Calculated properties

Task: estimate the r²SCAN+rVV10 result for Sr6Sn2NS (space group Fm-3m).
Answer: wavelength of the dip in R(λ) 460 nm and reflectance at the dip 30 %

Task: estimate the r²SCAN+rVV10 result for SrLa4Se5 (space group C2/m).
Answer: wavelength of the dip in R(λ) 410 nm and reflectance at the dip 8 %

Task: estimate the r²SCAN+rVV10 result for monoclinic Ca₂ScHfBi₄ (space group P2/m, #10).
Answer: wavelength of the dip in R(λ) 460 nm and reflectance at the dip 32 %

Task: estimate the r2SCAN meta-GGA result for monoclinic Ca₂W₂N₅ (space group C2/m, #12).
Answer: wavelength of the dip in R(λ) 510 nm and reflectance at the dip 21 %

Task: estimate the r2SCAN meta-GGA result for cubic CrMnFeSi (space group F4̄3m, #216).
Answer: wavelength of the dip in R(λ) 510 nm and reflectance at the dip 56 %

Q: What does r2SCAN meta-GGA give for rhombohedral MgCuAu₄Al₂ (space group R3̄m, #166)?
A: The wavelength of the dip in R(λ) is 680 nm and the reflectance at the dip is 66 %.

Q: What does r2SCAN meta-GGA give for cubic BaPdSi (space group P2₁3, #198)?
A: The wavelength of the dip in R(λ) is 740 nm and the reflectance at the dip is 41 %.

Task: estimate the r2SCAN meta-GGA result for tetragonal Ca₂Zn₄In₃Ga (space group P4̄m2, #115).
Answer: wavelength of the dip in R(λ) 460 nm and reflectance at the dip 55 %

Q: What does r2SCAN meta-GGA give for tetragonal Zr₅MoRu₄ (space group P4/mmm, #123)?
A: The wavelength of the dip in R(λ) is 440 nm and the reflectance at the dip is 50 %.

Q: What does r2SCAN meta-GGA give for monoclinic Sr₂CaYS₄ (space group P2/m, #10)?
A: The wavelength of the dip in R(λ) is 680 nm and the reflectance at the dip is 2 %.

Task: estimate the r2SCAN meta-GGA result for rhombohedral SrY₂Al₉ (space group R3̄m, #166).
Answer: wavelength of the dip in R(λ) 520 nm and reflectance at the dip 62 %

Q: What does r²SCAN+rVV10 give for rhombohedral LaYPTe (space group R3m, #160)?
A: The wavelength of the dip in R(λ) is 520 nm and the reflectance at the dip is 24 %.

Q: What does r2SCAN meta-GGA give for HfRh4Ga3 (space group P4/mmm)?
A: The wavelength of the dip in R(λ) is 730 nm and the reflectance at the dip is 44 %.

Task: estimate the r2SCAN meta-GGA result for cubic Ca₃GaN (space group Pm3̄m, #221).
Answer: wavelength of the dip in R(λ) 460 nm and reflectance at the dip 15 %

Task: estimate the r2SCAN meta-GGA result for hexagonal Zr₄ZnC₂S (space group P6̄m2, #187).
Answer: wavelength of the dip in R(λ) 550 nm and reflectance at the dip 38 %

Q: What does r2SCAN meta-GGA give for tetragonal La₃CuZn₂ (space group P4/mmm, #123)?
A: The wavelength of the dip in R(λ) is 670 nm and the reflectance at the dip is 57 %.

Task: estimate the r2SCAN meta-GGA result for orthorhombic Y₃RuIr₂In₂Sn (space group Amm2, #38).
Answer: wavelength of the dip in R(λ) 540 nm and reflectance at the dip 44 %

Q: What does r2SCAN meta-GGA give for tetragonal PtInSi (space group P4/nmm, #129)?
A: The wavelength of the dip in R(λ) is 550 nm and the reflectance at the dip is 44 %.

Q: What does r2SCAN meta-GGA give for monoclinic AuZn (space group P2/m, #10)?
A: The wavelength of the dip in R(λ) is 510 nm and the reflectance at the dip is 65 %.

Q: What does r2SCAN meta-GGA give for orthorhombic La₃Mg₃Ga₈ (space group Immm, #71)?
A: The wavelength of the dip in R(λ) is 540 nm and the reflectance at the dip is 59 %.

Q: What does r2SCAN meta-GGA give for tetragonal YHfRh₂ (space group P4/mmm, #123)?
A: The wavelength of the dip in R(λ) is 440 nm and the reflectance at the dip is 34 %.

Q: What does r2SCAN meta-GGA give for orthorhombic YAgGa₂ (space group Cmcm, #63)?
A: The wavelength of the dip in R(λ) is 410 nm and the reflectance at the dip is 49 %.

Task: estimate the r²SCAN+rVV10 result for monoclinic PdSn₄Se₃ (space group Pm, #6).
Answer: wavelength of the dip in R(λ) 460 nm and reflectance at the dip 51 %

Q: What does r2SCAN meta-GGA give for orthorhombic Ni₆ZnAl₅ (space group Cmmm, #65)?
A: The wavelength of the dip in R(λ) is 490 nm and the reflectance at the dip is 35 %.

Task: estimate the r2SCAN meta-GGA result for orthorhombic Mg₂Cu₂Zn (space group Immm, #71).
Answer: wavelength of the dip in R(λ) 510 nm and reflectance at the dip 66 %

Q: What does r²SCAN+rVV10 give for monoclinic La₆GeP₂Se₃ (space group C2/m, #12)?
A: The wavelength of the dip in R(λ) is 610 nm and the reflectance at the dip is 21 %.

Task: estimate the r2SCAN meta-GGA result for MgHf5Pd6 (space group Immm).
Answer: wavelength of the dip in R(λ) 390 nm and reflectance at the dip 28 %

Q: What does r2SCAN meta-GGA give for tetragonal Sc₄RuIr₃ (space group I4/mmm, #139)?
A: The wavelength of the dip in R(λ) is 430 nm and the reflectance at the dip is 35 %.

Task: estimate the r2SCAN meta-GGA result for orthorhombic CaMg₅Sn₆ (space group Immm, #71).
Answer: wavelength of the dip in R(λ) 450 nm and reflectance at the dip 66 %

Task: estimate the r2SCAN meta-GGA result for La2Rh2In (space group Immm).
Answer: wavelength of the dip in R(λ) 520 nm and reflectance at the dip 47 %

Task: estimate the r²SCAN+U result for trigonal AgNi₃O₂F₆ (space group P3̄m1, #164).
Answer: wavelength of the dip in R(λ) 420 nm and reflectance at the dip 2 %

Q: What does r²SCAN+rVV10 give for orthorhombic Cs₂HgBr (space group Cmcm, #63)?
A: The wavelength of the dip in R(λ) is 500 nm and the reflectance at the dip is 5 %.